First-principles data

MgLu2RhO6 (R-3); PBEsol; stiffness matrix element C13: 66.48 GPa; stiffness matrix element C33: 131.8 GPa; stiffness matrix element C44: 48.30 GPa; maximum spin magnetic moment on a single atom: 0.384 μ_B; νH: 0.290; longitudinal wave velocity of the polycrystalline aggregate: 4.871 km/s